At the MACE-MPA-0 (machine-learned potential) level, NaSr2InBr6 (space group R3, rhombohedral) shows a c44 of 7.77 GPa, a ν_H of 0.360, a polycrystalline longitudinal sound velocity of 2.718 km s⁻¹, an aggregate shear-wave velocity V_S of 1.272 km s⁻¹ and a Debye temperature (elastic) of 126.9 K.
According to PBEsol, SnAgGe (space group F-43m, cubic) has a lowest zone-center optical phonon frequency (negative if imaginary) of 95.51 cm-1.